DFT results

When Al7As6Sb (space group I-4m2) is calculated with LDA, the heat of formation is -0.44 eV/atom. When Co8GeN (space group P-42m) is calculated with PET-OMat-S (machine-learned potential), the average volume per atom is 12.1 Å³ per atom. We ran PBE on a two-dimensional structure of GaTe and found that its computed minimum direct band gap is 2.033 eV. When Cr3Si-type Nb3Si (at 4 GPa) is calculated with rSCAN, the DOS within ~0.2 eV of E_F is 1.245 states/eV per atom. We ran r2SCAN on Mn3CoLi2O8 (space group C2/m) and found that its largest on-site spin moment is 3.740 Bohr magnetons. When Al4Ni3Pt (space group Pm) (+2% uniaxial strain along [010]) is calculated with SevenNet-0 (machine-learned potential), the average volume per atom is 12.9 Å³ per atom. We ran PET-OMAD-S+D3(BJ) (machine-learned potential) on Sc3InO6 (space group Pm) (at 2 GPa) and found that its average volume per atom is 12.0 Å³ per atom. When cubic Si3N4 (+1.6% biaxial strain in the (001) plane, other dimensions held) is calculated with PET-OMat-S (machine-learned potential), the elastic strain energy is 9.056 meV atom⁻¹ and the average in-plane normal stress (+ tensile, − compressive) is 10.23 GPa. We ran PBE+D3(BJ) on BiSeS (space group C2/m) and found that its cell parameter a is 16.22 Å, its b is 4.072 Å, its lattice constant c is 11.37 Å, its mass density is 7.126 g/cm3, its average distance from each atom to its closest neighbor is 2.554 Å and its cell angle beta (conventional cell) is 127.4 deg. When VHf2NbC4 (space group Pmmm) (-2% biaxial strain in the (001) plane) is calculated with r2SCAN (remark: doubtful), the elastic strain energy is 17.86 meV atom⁻¹. When Cu3NbTi2 (space group P3m1) is calculated with r2SCAN+SOC, the DOS within ~0.2 eV of E_F is 0.976 states/eV per atom. When VTiW2O8 (space group Immm) (+2.4% biaxial strain in the (001) plane) is calculated with PBE (remark: not the ground state), the cell parameter a is 5.899 Å, the b is 6.806 Å, the lattice constant c is 6.801 Å, the mass density is 7.231 g/cm3, the average distance from each atom to its closest neighbor is 1.984 Å and the shortest center-to-vertex distance in the V coordination polyhedron is 1.919 Å.